DFT results

1. BiRhBr6 (C2), sheet, 1 layer: TM conduction band minimum below the vacuum level 4.63 eV